Computed values

With r2SCAN+rVV10, we obtain for the reaction N-AlMe2* + H → N-AlMe* + CH4 (ligand's removal by a hydrogen atom; following N-H* + AlMe3 → N-AlMe2* + CH4; the grafted Al is bonded to one N and one NH2 of the surface) on AlN(10-10), with one NH2 on each top Al and one H on each top N (0.93 nm² cell) (remark: not checked against measurements) a reactant adsorption energy (negative if bound) of -0.28 eV, a net reaction energy including product desorption, from separated reactants to separated products of -1.27 eV, an E_rxn with the gaseous product still adsorbed, relative to the separated reactants of -1.43 eV and a desorption energy of the gaseous product of 0.17 eV.
With transition-state theory on r2SCAN+rVV10, we obtain for trimethylgallium adsorbed on a full inhibitor layer of (dimethylamino)trimethylsilane (bound by SiMe3(NMe2) + H* → SiC3H9* + C2H7N; 2.7 per nm²) on amorphous Al₂O₃ with 7.2×10¹⁴ OH/cm² (surface cell area 1.11 nm², p = 10 Pa) (remark: not checked against measurements; one patch of a glass that a learned potential made; the slab has a lower form; with estimated vibrations) a common logarithm of the fraction of sites occupied by the intact molecule at equilibrium at 250 °C, disregarding reactions of -7.0.
With ωB97M-V//ωB97X-D3(BJ), we obtain for the gas-phase dissociation Ta(NtBu)F2⁻ → TaF2⁻ + NtBu (remark: not checked against measurements; a ground state's spin is unsure) a dissociation energy at 0 K of 5.88 eV.
With scalar-relativistic r2SCAN, we obtain for the vanadium–mercury neutral-atom pair in isolation (lowest electronic state found, positive when Hg carries the partial positive charge) an electric dipole moment μ(r = 0.3 Å) of 1.36 D, an electric dipole moment μ(r = 0.35 Å) of 1.56 D, an electric dipole moment μ(r = 0.4 Å) of 2.37 D, an electric dipole moment μ(r = 0.45 Å) of 2.63 D, an electric dipole moment μ(r = 0.5 Å) of 2.54 D and an electric dipole moment μ(r = 0.6 Å) of -3.29 D.
Calculations on the gas-phase ion-pair formation e⁻ + Si(OH)3(OEt) → Si(OH)2(OEt)⁺ + OH⁻ + e⁻ with CCSD(T)//ωB97X-D3(BJ) (remark: not checked against measurements) yield a thermochemical reaction threshold ΔE(0 K) of 10.50 eV.
Calculations on MoCl5 adsorbed on a full inhibitor layer of bis(dimethylamino)dimethylsilane (bound by SiMe2(NMe2)2 + H* → SiC4H12N* + C2H7N; 2.3 per nm²), less one molecule per cell, on hydroxylated monoclinic ZrO₂(1̄11) with 4.5 bridging OH nm⁻² (supercell area of 1.33 nm²) with r2SCAN+rVV10 yield a nearest-neighbor distance from the molecule's Cl to surface Zr of 2.68 Å, a nearest-neighbor distance from the molecule's Mo to surface O of 1.76 Å, a h(Mo) of the precursor above the uppermost heavy atom of the unperturbed layer of -1.0 Å and a net Bader charge of the adsorbed molecule of -0.59 e.
Calculations on the elementary step SiI₂OH* + * → SiIOH* + I* on Mo₃Si(110) with Si termination with RPBE//rev-vdW-DF2 (remark: not checked against measurements) yield a ΔEr (each adsorbed species calculated separately) of 0.05 eV.
Calculations on the reaction Ni(CO)₄(gas) + 2 SiH₃N(CH₃)₂(gas) ⟶ NiSi₂(solid) + 2 CH₃NCH₂(gas) + 4 CO(gas) + 4 H₂(gas) with ωB97M(2) with measured sublimation enthalpies and rev-vdW-DF2's formation energy of the solid (remark: the same calculation in ωB97M-V missed its lab check) yield a 298 K reaction enthalpy of 5.42 eV.